DFT results

hexagonal neodymium rhodium germanide NdRh6Ge4 in P-6m2, no. 187 by SevenNet-0 (machine-learned potential) => Hill shear modulus 41.10 GPa, Young's modulus E in the Hill approximation 114.0 GPa, C11 222.3 GPa, C12 144.6 GPa, C13 144.6 GPa, C33 205.3 GPa
InPTe in C2/m by MACE-MPA-0+D3(BJ) (machine-learned potential) => Hill shear modulus 12.86 GPa, Young's modulus E in the Hill approximation 32.03 GPa, isotropic Poisson ratio (VRH) 0.245